[LDA on r2SCAN+rVV10 geometries] (100)-oriented freestanding β-Ga2O3 (C2/m) film 6 cation layers thick, indexed on a 12.2 × 3.0 × 5.8 Å cell, 2×1 cell, bare, doped with 1 Mg for Ga and 1 interstitial H per 35 Å² cell, dopants in the second cation layer (remark: the same calculation in r2SCAN+rVV10 missed its lab check): segregation energy from the film's middle (negative if favorable) = -0.029 eV per Mg
[r2SCAN on r2SCAN+rVV10 geometries] (10-10)-cut slab of B4 (wurtzite, P63mc) ZnO with 6 cationic layers and vacuum on both sides, 2×1 cell, bare, doped with 1 Mg for Zn per 34 Å² cell, dopants in the outermost cation layer (remark: the same calculation in r2SCAN+rVV10 missed its lab check): segregation energy from the film's middle (negative if favorable) = 0.009 eV per Mg